DFT results

crystal; symmetry; case; method; result
LiCaTl; P-6m2; -; DFT (r2SCAN); "lowest principal plasma energy 3.33 eV; α_sol (flat surface) 36 %; LSPR quality factor −ε′/ε″ (λ = 300 nm) 0.38; optical reflectivity at a wavelength of 300 nm 44 %; luminous transmittance in daylight (10 nm film) 42 %"
PdIn2Sn2; P4bm; wavelength: 532, thickness: 10; DFT (PBE); "lowest principal plasma energy 5.63 eV; optical reflectivity at a wavelength of 532 nm 77 %; LSPR quality factor −ε′/ε″ (λ = 532 nm) 1.26; CIELAB L* 91; a* value 0.00; yellowness (b*) 2"
LiYPt2; Fm-3m; wavelength: 633, thickness: 10; DFT (PBEsol); "lowest principal plasma energy 4.88 eV; principal plasma energy ratio ħω_p,mid/ħω_p,max 1; optical reflectivity at a wavelength of 633 nm 71 %; LSPR quality factor −ε′/ε″ (λ = 633 nm) 1.10; CIELAB L* 84; a* value 0.00"
Cs2Mg4In2P3; I4/mmm; wavelength: 633, thickness: 10; DFT (r2SCAN); "lowest principal plasma energy 0.42 eV; spectral width of the transparent region above the lowest plasmon frequency 0.87 eV; optical reflectivity at a wavelength of 633 nm 54 %; LSPR quality factor −ε′/ε″ (λ = 633 nm) 0.00; CIELAB L* 63; a* value 22"
AcSbTe3S; P4/nmm; wavelength: 850, thickness: 10; r2SCAN+rVV10; "lowest principal plasma energy 0.25 eV; optical reflectivity at a wavelength of 850 nm 73 %; LSPR quality factor −ε′/ε″ (λ = 850 nm) 3.94; CIELAB L* 86; a* value 1; yellowness (b*) 6"
CuSe; P4/nmm; wavelength: 633, thickness: 10; DFT (r2SCAN); "lowest principal plasma energy 3.78 eV; principal plasma energy ratio ħω_p,mid/ħω_p,max 1; spectral width of the transparent region above the lowest plasmon frequency 0.09 eV; optical reflectivity at a wavelength of 633 nm 73 %; LSPR quality factor −ε′/ε″ (λ = 633 nm) 2.59; CIELAB L* 58"
Sc2PCl2; R-3m; -; r2SCAN+rVV10; "lowest principal plasma energy 0.21 eV; α_sol (flat surface) 61 %; LSPR quality factor −ε′/ε″ (λ = 1064 nm) 0.85; optical reflectivity at a wavelength of 1064 nm 68 %; luminous transmittance in daylight (10 nm film) 60 %; 1064 nm reflectivity contrast between light polarizations 60 points"
Sr2GaSn; Amm2; wavelength: 633, thickness: 10; DFT (r2SCAN); "lowest principal plasma energy 0.96 eV; optical reflectivity at a wavelength of 633 nm 45 %; LSPR quality factor −ε′/ε″ (λ = 633 nm) 0.00; CIELAB L* 72; a* value 0.00; yellowness (b*) -2"
LaB6; Pm-3m; wavelength: 1550, thickness: 10; DFT (r2SCAN); "lowest principal plasma energy 5.54 eV; spectral width of the transparent region above the lowest plasmon frequency 0.22 eV; optical reflectivity at a wavelength of 1550 nm 96 %; LSPR quality factor −ε′/ε″ (λ = 1550 nm) 6.49; CIELAB L* 54; a* value -15"
Li2YS2; P-3m1; -; r2SCAN+rVV10; "lowest principal plasma energy 0.76 eV; α_sol (flat surface) 57 %; LSPR quality factor −ε′/ε″ (λ = 633 nm) 0.00; optical reflectivity at a wavelength of 633 nm 39 %"
MgAlSb; I4/mmm; wavelength: 532, thickness: 10; DFT (r2SCAN); "lowest principal plasma energy 3.67 eV; energy of the lowest plasmon mode 14.90 eV; spectral bandwidth of optical hyperbolicity 0.00 eV"
BaN2; P3121; wavelength: 633, thickness: 10; DFT (r2SCAN); "lowest principal plasma energy 0.88 eV; spectral width of the transparent region above the lowest plasmon frequency 0.07 eV; optical reflectivity at a wavelength of 633 nm 69 %; LSPR quality factor −ε′/ε″ (λ = 633 nm) 5.80; CIELAB L* 84; a* value -6"
KSrNb2O6; Fm-3m; -; DFT (r2SCAN); "lowest principal plasma energy 3.89 eV; α_sol (flat surface) 51 %"
Sr2Nb2O5; P4/mmm; -; DFT (r2SCAN); "lowest principal plasma energy 1.85 eV; α_sol (flat surface) 49 %; LSPR quality factor −ε′/ε″ (λ = 633 nm) 1.17; optical reflectivity at a wavelength of 633 nm 54 %; luminous transmittance in daylight (10 nm film) 80 %; 633 nm reflectivity contrast between light polarizations 22 points"
LiMgIrGe; F-43m; wavelength: 532, thickness: 10; DFT (PBEsol); "lowest principal plasma energy 6.52 eV; principal plasma energy ratio ħω_p,mid/ħω_p,max 1; optical reflectivity at a wavelength of 532 nm 43 %; LSPR quality factor −ε′/ε″ (λ = 532 nm) 0.00; CIELAB L* 71; a* value -3"
Sr3Hg11Te2; R-3m; wavelength: 633, thickness: 10; r2SCAN+rVV10; "lowest principal plasma energy 0.45 eV; principal plasma energy ratio ħω_p,mid/ħω_p,max 1; optical reflectivity at a wavelength of 633 nm 63 %; LSPR quality factor −ε′/ε″ (λ = 633 nm) 0.41; CIELAB L* 80; a* value 4"
ScHfN2; P4/mmm; -; DFT (r2SCAN); "lowest principal plasma energy 6.71 eV; α_sol (flat surface) 24 %; LSPR quality factor −ε′/ε″ (λ = 633 nm) 6.35; optical reflectivity at a wavelength of 633 nm 90 %; luminous transmittance in daylight (10 nm film) 89 %; 633 nm reflectivity contrast between light polarizations 6 points"
CsBrF; P4/mmm; -; DFT (r2SCAN); "lowest principal plasma energy 0.12 eV; α_sol (flat surface) 64 %; LSPR quality factor −ε′/ε″ (λ = 1550 nm) 6.83; optical reflectivity at a wavelength of 1550 nm 36 %; 1550 nm reflectivity contrast between light polarizations 91 points"
BaN6; P63/m; -; DFT (r2SCAN); "lowest principal plasma energy 0.79 eV; α_sol (flat surface) 66 %; LSPR quality factor −ε′/ε″ (λ = 800 nm) 0.00; optical reflectivity at a wavelength of 800 nm 28 %; luminous transmittance in daylight (10 nm film) 98 %; 800 nm reflectivity contrast between light polarizations 18 points"
Ti2IrB2; Cmmm; wavelength: 633, thickness: 10; DFT (r2SCAN); "lowest principal plasma energy 3.55 eV; energy of the lowest plasmon mode 22.97 eV; LSPR quality factor −ε′/ε″ (λ = 633 nm) 0.00; CIELAB L* 78; spectral bandwidth of optical hyperbolicity 0.00 eV"
BaTi2Nb2O6; P4/mmm; -; r2SCAN+rVV10; "lowest principal plasma energy 0.89 eV; α_sol (flat surface) 59 %; LSPR quality factor −ε′/ε″ (λ = 633 nm) 0.00; optical reflectivity at a wavelength of 633 nm 40 %; luminous transmittance in daylight (10 nm film) 37 %"
ZrCl2F; Cmcm; -; DFT (r2SCAN); "lowest principal plasma energy 0.03 eV; α_sol (flat surface) 69 %; LSPR quality factor −ε′/ε″ (λ = 633 nm) 0.00; optical reflectivity at a wavelength of 633 nm 36 %; luminous transmittance in daylight (10 nm film) 99 %"
TiSeCl; Pmmn; -; DFT (r2SCAN); "lowest principal plasma energy 0.66 eV; α_sol (flat surface) 65 %; LSPR quality factor −ε′/ε″ (λ = 633 nm) 0.00; optical reflectivity at a wavelength of 633 nm 24 %; luminous transmittance in daylight (10 nm film) 57 %; 633 nm reflectivity contrast between light polarizations 18 points"
ordered InTe0.5S0.5; R-3m; -; DFT (r2SCAN); "lowest principal plasma energy 5.85 eV; α_sol (flat surface) 42 %; LSPR quality factor −ε′/ε″ (λ = 633 nm) 0.00; optical reflectivity at a wavelength of 633 nm 21 %"